DFT results

formula; system; method; remark; result
hydroxylated monoclinic HfO2(-111) with terminal and bridging OH densities of 2.3 and 2.3 nm⁻² respectively; "band of the skeletal bend at Mo bonded to five C and O (mixed with the skeletal bend at C bonded to Mo and O; skeletal bend at O bonded to C and Hf; the 2nd highest in wavenumber of 3 such; 2 modes per cell) at the reacting site after the step Mo(CO)6 → Mo(CO)5* + CO, supercell cross-section 1.3 nm²"; r2SCAN+rVV10; the product may have lower forms; portion of the band attributable to the stated motion 47 %
model native oxide of Mo: a-MoO3, 4.1 OH nm⁻²; "reaction [C2H5O]* + Hf(NMe2)4 → NMe2* + [C2H5O]Hf(NMe2)3 (Hf(NMe2)4 = tetrakis(dimethylamido)hafnium) at a full inhibitor layer of ethanol (bound by EtOH + OH* → C2H5O* + H2O; 3.4 per nm²), simulation cell cross-section 1.46 nm²"; HSE06-D3(BJ)//r2SCAN+rVV10; "not checked against measurements; one patch of a glass that a learned potential made"; "reaction energy to the adsorbed products, relative to the separated reactants -2.20 eV; reaction energy from the separated reactants to the separated products -0.69 eV"